First-principles data

Compound  Symmetry  Case  Functional  Result
orthorhombic Ti$_{4}$GeSi$_{7}$  I2$_{1}$2$_{1}$2$_{1}$  (012) surface plane  DFT-r2SCAN  E$_{surf}$ 1.85 J m⁻²
β-Mg$_{24}$Y$_{5}$  -  -  DFT-r2SCAN  volume per atom 24.6 Å³ per atom
Ag2BeSiS4  I-4  -  DFT-r2SCAN  calculated band-gap energy 2.70 eV
NiTiTeO6  P-31c  -  derived from the RPA on the spins' coupling (on r2SCAN+U's orbitals)  RPA stabilization energy of the lowest antiferro- or ferrimagnetic order over FM 3 meV per magnetic atom
monoclinic CdAsP  C2  -  r2SCAN+rVV10  ρ 5.17 g/cm³; decomposition energy ΔE$_{d}$ (compound minus competing phases) 15 meV per atom; cohesive energy per atom 2.79 eV per atom
orthorhombic CoFeCe  Imma  compare: mixture  BEEF-vdW  DFT formation energy E$_{form}$ (BEEF-vdW) -0.145 eV per atom; standard deviation σ$_{BEEF}$ of the formation energy E$_{f}$ 0.039 eV per atom; ensemble uncertainty of the reaction energy for formation from the competing phases 30 meV per atom; ensemble probability of stability against decomposition into its competing phases 94 %
triclinic Li$_{2}$SbS$_{3}$  P-1  -  DFT-r2SCAN  formation energy -0.87 eV per atom
monoclinic Fe$_{2}$LiNaSi$_{4}$O$_{12}$  C2  -  r2SCAN+U  largest atom-resolved magnetic moment 4.01 μB; magnetic polarization J 0.00 T; energy of the lowest non-ferromagnetic order relative to the ferromagnetic state -7 meV per magnetic atom